DFT results

Task: estimate the PBEsol result for the band of the Hf-O stretch of OH bonded to Hf (the higher in wavenumber of 2 such; one mode per cell) at the reacting site after the step O-HfCl2(OH)* + H2O → O-HfCl(OH)2* + HCl (earlier: HfCl4 binds at O-H and loses Cl as HCl, then H2O replaces the grafted group's Cl with OH, releasing HCl) on (101)-oriented alpha-cristobalite SiO2 with 4.9 Q3 Si-OH surface sites per nm² (computational cell 1.6 nm² in area) (remark: not checked against measurements; the product may have lower forms; less sure, as it couples to atoms that were held).
Answer: infrared intensity (per cell, field normal to the surface) 5.4 km/mol

Q: What does PBEsol give for the band of the bend of SiH bonded to two Ge and Si (the higher in wavenumber of 2 such; one mode per cell) at the reacting site after the step SiH2* → SiH* + H* (bridging neighbouring atoms of two dimers in one row (Ge and Ge)) on 2×1 Si(001) surface (clean except at the reaction site) (computational cell 2.4 nm² in area) (remark: not checked against measurements; the product may have lower forms; rough, from few k-points)?
A: The infrared intensity (per cell, summed over both in-plane directions) is 4.8 km/mol.